First-principles data

## Y,Ti-codoped polar orthorhombic (Pca2_1) ZrO₂ with Y on 12.5% and Ti on 6.25% of the cation sites and compensating vacancies on 3.12% of the O sites, unstressed, disorder represented by a single Zr₂₆Y₄Ti₂O₆₂ quasirandom cell
r²SCAN results
remark: not checked against measurements; the polar phase is strongly distorted
cell parameter a: 5.244 Å
unit-cell parameter b: 5.117 Å
unit-cell edge c: 5.125 Å

## isolated neutral Mn–Sb diatomic system, lowest potential curve found, separated-atom asymptote set to zero
scalar-relativistic ωB97M-V results
remark: not checked against measurements
V(r = 0.3 Å): 8105.5 eV
V(r = 0.35 Å): 5471.6 eV
V(r = 0.4 Å): 3833.2 eV
V(r = 0.45 Å): 2774.1 eV
V(r = 0.5 Å): 2028.0 eV
V(r = 0.6 Å): 1088.0 eV

## HfO₂/N-incorporated SiO₂ on (001) silicon, mean line of the regular Si atoms inside the amorphous SiO2 on the channel's lower face in a stack
HSE06 ΔSCF results
remark: one small model of the interface; the frozen core made Si's shifts 12% too large in test molecules; includes this model's interface dipole
Si 2p chemical shift from the average binding energy in the bulk-like region of the elemental Si: 3.77 eV

## amorphous Al₂O₃ surface bearing 7.2 OH groups per nm², reaction MoF6 → MoF5* + F* at a full inhibitor layer of ethanol (bound by EtOH + OH* → C2H5O* + H2O; 5.4 per nm²), less one molecule per cell,, at a gas pressure of 10 Pa, in a 1.11 nm² simulation cell
transition-state theory on rev-vdW-DF2//r²SCAN+rVV10 results
remark: not checked against measurements; one patch of a glass that a learned potential made; the slab has a lower form; with estimated vibrations
log10 k_fwd (k_fwd in s⁻¹, adsorbed reactant) at 400 °C: 1.9

## cubic Al (Fm3̄m), interstitial H paired with Si substituting for Al, 108-site cell, d_pair = 2.25 Å, 4 host neighbors in common, CN(H–Al) = 5
PBEsol on rescaled r²SCAN geometries results
remark: not checked against measurements; takes r2SCAN's k-mesh correction, which is too large for this functional
Eb (positive if bound): -0.105 eV

## 2H-MoS₂, substitutional strontium on the molybdenum site
HSE results
remark: not converged with the cell's size; a lower state may be missing
(-/0) CTL above the VBM: 0.07 eV
(-/0) CTL below the CBM: 1.38 eV

## pristine NiSi(010) in the Pnma setting with b as the smallest lattice parameter, Cl atom (in Cl3Si; bonded to Si, and to Ni of the surface) of reacted SiCl4 (split into Cl3Si (on Ni and Si) and Cl (on Si)), surface concentration Γ = 0.89 nm⁻²
r²SCAN ΔSCF on r²SCAN+rVV10 geometries results
remark: not checked against measurements; the thin slab distorts; the surface is metastable, as it has a lower form; other products may be lower
chemical shift of the chlorine 2p3/2 binding energy relative to chlorine bonded to silicon in SiCl₄ vapour, corrected by adding the work function of the adsorbate-free surface: -2.44 eV
initial-state contribution to the chlorine 2p3/2 chemical shift from chlorine bonded to silicon in SiCl₄ vapour, corrected by adding the adsorbate-free substrate's work function: 0.19 eV
final-state relaxation contribution to the Cl 2p3/2 chemical shift from chlorine bonded to silicon in the free SiCl₄ molecule, vacuum-referenced by adding the adsorbate-free surface's work function: -2.63 eV

## O interstitial in an o-phase Hf₀.₅Zr₀.₅O₂ MIM capacitor (W(001) electrodes), at interface 1, 1.9 Å away from the last atomic plane of the electrode, 7.5×10¹³ cm⁻²
LAK results
remark: one site in one model; far spins add noise; not checked against measurements
E_f at the electrode's EF (O₂ molecule reference): -4.76 eV

## adsorbate-free Ru (0001) facet, surface Ru atom (bonded to 9 Ru, and to Cl of the adsorbate; level with the adsorbate-free surface's top heavy atom; one of 3 alike) beside the adsorbed product of the step MoO2Cl2 → MoO2Cl* + Cl*, surface concentration Γ = 0.99 nm⁻²
r²SCAN on r²SCAN+rVV10 geometries results
remark: the product may have lower forms
Q_Bader of Ru (ground state): 0.10 e
Bader atomic charge q(Ru) in the core-hole final state, hole charge counted: -0.19 e

## bare (110) face of tungsten, Si2Cl6 adsorbed on a full inhibitor layer of (dimethylamino)trimethylsilane (bound by SiMe3(NMe2) → SiC5H14N* + ½ H2; 2.0 per nm²), surface cell area 1.48 nm²
transition-state theory on optB88-vdW//r²SCAN+rVV10 results
remark: not checked against measurements; it binds more strongly between the inhibitors; with estimated vibrations
log10 of the molecular desorption rate constant in s⁻¹ at 250 °C: 11.7
log10 of the molecular desorption rate constant in s⁻¹ at 400 °C: 12.9

## gaseous RuO3⁻, doublet, anion of: ruthenium trioxide
r²SCAN-D4//ωB97X-D3(BJ) results
ΔE_elec (quartet − doublet): 0.41 eV

## the gas-phase dissociative electron attachment e⁻ + InFCl → InCl + F⁻
CCSD(T)//ωB97X-D3(BJ) results
remark: not checked against measurements
thermochemical onset at 0 K: -0.69 eV

## 4H polytype of SiC (P6₃mc) with arsenic substituted for 6.25% of its silicon atoms (3.0×10²¹ dopants per cm³), periodically repeated neutral dopants, k site coordinated by 4 C, r2SCAN lattice constants of the pristine host, site symmetry 3m, no SOC
TASK on r²SCAN geometries results
remark: not checked against measurements; another form is close in energy, and other methods may prefer it; the band is ill-defined at some k-points; the Fermi level is uncertain
Fermi level position above the CBM: 0.435 eV

## Sn-doped m-HfO₂ (P21/c), 3.12 cat% Sn, unstressed, disorder represented by a single Hf₃₁SnO₆₄ quasirandom cell
LDA results
remark: not checked against measurements
energy difference from the polar Pca2_1 phase, E − E(Pca2_1): -46.9 meV per formula unit

## formation of the In(SH)₂⁺/SH⁻ ion pair in electron collisions with free In(SH)₃ molecules
CCSD(T)//ωB97X-D3(BJ) results
remark: not checked against measurements
thermochemical onset at 0 K: 8.00 eV

## single F atom on freestanding pristine 1L h-BN
transition-state theory on HSE06-D3(BJ) on r²SCAN+rVV10 geometries results
remark: not checked against measurements; bonds of the sheet break open; the atom probably desorbs more easily than it passes; rough, by a factor of ten or more; no tunnelling
log₁₀ of the rate in s⁻¹ of crossing the membrane's permeation barrier from the landing site (T = 25 °C): -75.8
log₁₀ of the rate in s⁻¹ of crossing the membrane's permeation barrier from the landing site (T = 400 °C): -26.6

## an O vacancy near the interface of amorphous HfO2 on amorphous InGaZnO4, 1.4 Å into the amorphous InGaZnO4 from interface 1, at a site bonded to 1 Ga + 2 Zn
HISS results
remark: one site in one model; a metastable level in HSE06; the glass itself may hold the carrier; includes a wider rearrangement of the stack; the carrier is trapped on other atoms nearby; not converged with the cell's size; the same calculation in HSE06 missed its lab check
Fermi level above the amorphous InGaZnO₄ VBM at which charge states +1 and 0 have equal formation energy: 3.18 eV

## dipolar dissociation (DD) channel e⁻ + IF₄ → F⁻ + [IF₃]⁺ + e⁻ (gas phase)
B2GP-PLYP-D3(BJ)//ωB97X-D3(BJ) results
remark: not checked against measurements
thermochemical onset at 0 K: 9.57 eV

## vapor-phase conversion of WOCl₄ and SiH₂I₂ into WOCl₃I and SiH₂ClI by exchange of ligands
CCSD(T)//ωB97X-D3(BJ) results
remark: not checked against measurements; its basis overbinds saddles with such heavy atoms, so the barrier is probably too low
enthalpic barrier at 298 K from infinitely separated reactants along the singlet reaction path: 69.0 kJ/mol

## orthorhombic YSi (Cmcm), yttrium vacancy
r²SCAN results
relaxation volume V_rel calculated with a supercell of 96 lattice sites: -2.9 Å3

## gaseous Al(allyl)Me2, name: (allyl)dimethylaluminium
ωB97X-D3(BJ) results
vibrational zero-point energy: 3.867 eV

## a 5-atom W cluster on monolayer MoSe2, lowest form found, unreacted with the surface
GGA-PBEsol results
remark: the same calculation in r2SCAN+rVV10 missed its lab check
energy per atom relative to the bulk metal: 3.60 eV
E_bind per atom, free-atom reference (positive = stable): 5.55 eV

## amorphous In-Ga-O with In:Ga = 3:1, Ga atom (bonded to 4 O at 1.81 to 1.89 Å) (the higher in coupling of 2 such), undefected host, quenched structure no. 1
LAK on r²SCAN geometries results
remark: such values missed their lab check; a learned potential made the glass
quadrupole interaction constant C_Q of the ⁷¹Ga nucleus: 18.9 MHz

## gaseous WO2(NH2)2⁺, doublet, cation of: diamidodioxotungsten
ωB97X-D3(BJ) results
min. Hirshfeld spin pop., single NH2 ligand: 0.13
highest Hirshfeld spin population of any NH2 group: 0.87